DFT results

- interstitial hydrogen close to the interface between SiO2 and GaN(1-100), 0.1 Å into the amorphous SiO2 from interface 1, bonded to 1 N at charge +1, bonded to 1 N at charge -1, Fermi level at the VBM of GaN, against H2 molecules: HISS (remark: one site in one model; the H stays a proton, with its electrons on the stack's own atoms; not checked against measurements) formation energy, charge state 0 0.98 eV, formation energy, charge state -1 4.47 eV